According to transition-state theory on HSE06-D3(BJ)//r2SCAN+rVV10, the reaction Si2H5* → SiH* + SiH4(g) (elimination from an adsorbed fragment; the group's SiH3 leaves with one of its own H atoms) at the two atoms of one dimer (Si-Si2H5 and Si-H) on otherwise H-covered Si(001)-2×1 (2.36 nm² cell) (remark: not checked against measurements; the products lie above the transition state) has a log10 of k in 1/s for the activated step at a temperature of 400 °C of 0.1, a log10 of k in 1/s for the activated step at a temperature of 600 °C of 3.2, a log10 of k in 1/s for the activated step at a temperature of 800 °C of 5.1 and a log10 of k in 1/s for the activated step at a temperature of 1000 °C of 6.4.

At the transition-state theory on ωB97M-V//r2SCAN+rVV10 with a CCSD(T) cluster correction level, the etch step (*O)Si(CH3)3 + HF(g) + NH3(g) → (*O)SiF(CH3)2 + CH4(g) + NH3(g) (HF replacing CH3, with NH3 as the proton's relay) on trimethylsilylated α-cristobalite SiO2(101) with 2.4 OSiMe3 and 2.4 OH per nm² (surface area of 1.63 nm² per cell) (remark: r2SCAN+rVV10 missed its lab check on barriers; a higher saddle may lie on the way) shows a log10 k_ads→TS (s⁻¹) at 25 °C, adsorbed state as reactant of -24.6, a log10 k_ads→TS (s⁻¹) at 250 °C, adsorbed state as reactant of -8.6 and a log10 k_ads→TS (s⁻¹) at 600 °C, adsorbed state as reactant of -0.1.